## alpha-cristobalite SiO₂(101) with 4.9 surface Si-H sites/nm², reaction Si-H* + MoOCl4 → Si-Cl* + MoHOCl3, 1.63 nm² supercell
optB88-vdW//r2SCAN+rVV10 results
remark: r2SCAN+rVV10 missed its lab check on barriers
barrier height measured from the adsorbed state: 1.16 eV
energy of the transition state with respect to the separated reactants: 0.54 eV

## mono-Cl-terminated Si(100)-(2×1) (one Cl bonded to each dimer atom), etch step (*Si)2(*SiCl)Si• + BCl3(g) → (*Si)2(*SiCl)SiCl + BCl2(g) (the dangling bond taking Cl from BCl3), 1.18 nm² surface cell
HSE06-D3(BJ)//r2SCAN+rVV10 with a CCSD(T) cluster correction results
remark: this method missed its lab check on barriers; semilocal DFT tends to lower or remove radicals' barriers
barrier height measured from the adsorbed state: 1.24 eV
ETS − E_separated reactants: 0.91 eV
reverse barrier from the adsorbed products: 0.24 eV
overall activation barrier including product desorption (maximum energy increase from any state to a subsequent one): 1.24 eV

## otherwise H-terminated Si(110), reaction Ge2H6(g) → GeH3* + GeH3* (dissociative adsorption) at two bonded surface atoms (bare Ge and bare Ge), 1.25 nm² surface cell
HSE06-D3(BJ)//r2SCAN+rVV10 results
remark: r2SCAN+rVV10 missed its lab check on barriers
ΔE‡ (from the adsorbed state): 0.75 eV
ETS − E(separated reactants): 0.13 eV
overall kinetic barrier (largest cumulative energy climb between any state and a later one): 0.75 eV

## amorphous Si₃N₄ with surface densities of 4.3 NH₂ and 4.3 NH per nm², reaction CH3O3S* + H* → MeSO3H at a full inhibitor layer of methanesulfonic acid (bound by MeSO3H + NH2* → CH3SO3* + NH3; 3.4 per nm²), 1.16 nm² supercell
HSE06-D3(BJ)//r2SCAN+rVV10 results
remark: r2SCAN+rVV10 missed its lab check on layers' densities and losses; a lower path may exist; its edge-sharing tetrahedra may be unusually reactive; one patch of a glass that a learned potential made; the slab has a lower form
activation energy Ea: 3.30 eV